| compound | symmetry | functional | result |
|---|---|---|---|
| CaLaN | P3m1, no. 156 | r2SCAN+rVV10 | formation enthalpy -0.95 eV per atom |
| Ba2CuWO6 | I4/mmm | r2SCAN+U | formation enthalpy -2.50 eV per atom |
| AgIn3LaPt2Y2 | Amm2, no. 38 | r²SCAN | spectral width of the hyperbolic regime 0.00 eV; mean imaginary part of the interband dielectric function from 800 to 2500 nm 29 |
| V2Ru3In | P4/mmm | r²SCAN | average spin moment per V atom including induced moments 0.37 μ_B |